{"compound": "wurtzite-type GaN with lutetium substituted on 33.3% of the cation sites", "system": "(0001) film, in-plane biaxial strain +2%, a single quasi-random Ga32Lu16N48 configuration", "method": "r²SCAN+rVV10", "remark": "not checked against measurements", "vL along c at constant D [km/s]": 5.64}
{"compound": "wurtzite AlN alloyed with Sr and Sn at 25% and 25% of the cation sites, respectively", "system": "no applied stress, one SQS realization with cell contents Al24Sr12Sn12N48", "method": "r²SCAN+rVV10", "remark": "the gap is narrow, which makes responses unsure", "vL along c at constant D [km/s]": 6.81}
{"compound": "wurtzite-type ZnO with cadmium substituted on 8.33% of the cation sites", "system": "(0001) film, in-plane biaxial strain 0%, a single quasi-random Zn44Cd4O48 configuration", "method": "LDA", "remark": "not checked against measurements", "vL along c at constant D [km/s]": 6.34}
{"compound": "Zn0.67Mg0.33O (wurtzite), In content 4.17% of cation sites, compensating cation vacancies 2.08% of cation sites", "system": "no applied stress, one SQS realization with cell contents Zn29Mg16In2O48", "method": "r²SCAN+rVV10", "remark": "not checked against measurements", "vL along c at constant D [km/s]": 6.39}